Ni$_{3}$Sn$_{4}$ in C2/m, (001)-oriented surface, 15.0 Å film / SevenNet-0 (machine-learned potential) / surface energy σ 0.61 J/m^2
TaW in Cmmm, (010)-oriented surface, 18.5 Å film / PET-MAD-S 1.6 (machine-learned potential) / surface energy σ 2.90 J/m^2
ordered AlP$_{0.5}$As$_{0.5}$ in R3m, (11$\bar{2}$0)-oriented surface, 5.9 Å film / PET-OMAD-S+D3(BJ) (machine-learned potential) / surface energy σ 1.19 J/m^2
GaPO4 in I-4, (100) surface, 4.9 Å film / GGA-PBE (remark: doubtful: it includes the strain energy of another functional's geometry) / surface energy σ 0.84 J/m^2
Ag$_{2}$CaP$_{2}$ in I4/mmm, (100)-oriented surface, 4.2 Å film / GGA-PBE / surface energy σ 0.68 J/m^2
rutile VO2 in P42/mnm, (100) surface, 11.3 Å film / r²SCAN (remark: doubtful: it includes the strain energy of another functional's geometry) / surface energy σ 0.68 J/m^2
ordered Zr$_{0.5}$Ti$_{0.5}$O$_{2}$ in Pc, (010)-oriented surface, 14.8 Å film / SevenNet-0 (machine-learned potential) / surface energy σ 0.98 J/m^2
Ba$_{3}$P$_{2}$SZn in P4/mmm, (110)-oriented surface, 6.6 Å film / SevenNet-0 (machine-learned potential) / surface energy σ 0.27 J/m^2
AlN, (10$\bar{1}$0)-oriented surface, 5.4 Å film / GGA-PBEsol (remark: doubtful: it includes the strain energy of another functional's geometry) / surface energy σ 2.12 J/m^2
Au3In in Pmmn, (100) surface, 9.4 Å film / GGA-PBE (remark: doubtful: it includes the strain energy of another functional's geometry) / surface energy σ 0.45 J/m^2
Sr2ZrSnO6 in P4/mbm, (100) surface, 5.8 Å film / GGA-PBE / surface energy σ 0.88 J/m^2
galena (PbS) in Fm$\bar{3}$m, (001)-oriented surface, 9.0 Å film / PET-MAD-S 1.6 (machine-learned potential) / surface energy σ 0.33 J/m^2
ordered Mg$_{0.5}$Zn$_{0.5}$ in Pmmn, (100)-oriented surface, 9.3 Å film / GGA-PBE / surface energy σ 0.65 J/m^2
ClCsITl in P4mm, (110)-oriented surface, 14.1 Å film / GGA-PBE / surface energy σ 0.07 J/m^2
AlAuTe$_{2}$ in P3m1, (11$\bar{2}$0)-oriented surface, 6.6 Å film / r²SCAN (remark: doubtful: it includes the strain energy of another functional's geometry) / surface energy σ 0.06 J/m^2
CaISbSr in P4/mmm, (110)-oriented surface, 13.2 Å film / GGA-PBEsol / surface energy σ 0.28 J/m^2
β′-AuZn, (110)-oriented surface, 13.5 Å film / MACE-MPA-0 (machine-learned potential) / surface energy σ 0.63 J/m^2
NaCl-type InTe, (001)-oriented surface, 15.7 Å film / rVV10 / surface energy σ 0.38 J/m^2
FePt in R$\bar{3}$m, (10$\bar{1}$0)-oriented surface, 5.5 Å film / GGA-PBE / surface energy σ 1.83 J/m^2
PdNiSi2 in P21/m, (010) surface, 10.2 Å film / MACE-MPA-0 (machine-learned potential) / surface energy σ 1.57 J/m^2
NiSi in Pmmn, (100)-oriented surface, 17.7 Å film / MACE-MPA-0 (machine-learned potential) (remark: doubtful) / surface energy σ 1.66 J/m^2
rutile GeO$_{2}$ in P4$_{2}$/mnm, (100)-oriented surface, 8.9 Å film / PBE+D3(BJ) (remark: doubtful: it includes the strain energy of another functional's geometry) / surface energy σ 1.16 J/m^2
hexagonal close-packed Lu, (0001)-oriented surface, 13.4 Å film / PET-MAD-S 1.6 (machine-learned potential) / surface energy σ 1.24 J/m^2
SnTi$_{2}$ in P6$_{3}$/mmc, (11$\bar{2}$0)-oriented surface, 4.7 Å film / GGA-PBEsol / surface energy σ 1.46 J/m^2